Crystal	Case	Functional	Remark	Change in adsorption energy relative to the clean surface (positive = weaker binding) [eV]
chd adsorbed on Ru(0001) precovered with 1.3 cod per nm²	1.59 nm² cell, chd: 1,3-cyclohexadiene, cod: 1,5-cyclooctadiene	optB88-vdW//rev-vdW-DF2	the same calculation in rev-vdW-DF2 missed its lab check on clean surfaces; an adsorbed state may be short-lived; the clean surface's cell may differ in width	0.34
adsorbed Ir(CO)3 on Ir(111) with preadsorbed CH3C at 6.2 per nm²	1.61 nm² cell	rev-vdW-DF2	this method missed its lab check on clean surfaces; the clean surface's cell may differ in width	0.71
H2O2 adsorbed on Rh(111) with an O precoverage of 11.9 nm⁻²	1.01 nm² cell	optB88-vdW//rev-vdW-DF2	the same calculation in rev-vdW-DF2 missed its lab check on clean surfaces; an adsorbed state may be short-lived	-0.09
SiH2I2 on Ni/Si-terminated NiSi(111) with preadsorbed acac (1.9 nm⁻²)	1.54 nm² cell, acac: acetylacetonate	RPBE//rev-vdW-DF2	the same calculation in rev-vdW-DF2 missed its lab check on clean surfaces; an adsorbed state may be short-lived; the clean surface's cell may differ in width; it binds differently on the clean surface	0.20
MoCp2Cl2 adsorbed on Mo(110) precovered with 11.4 Si per nm²	1.75 nm² cell	rev-vdW-DF2	this method missed its lab check on clean surfaces; the surface itself rearranges; an adsorbed state may be short-lived; it may split as it lands; the clean surface was searched harder than the layer; it binds differently on the clean surface	2.11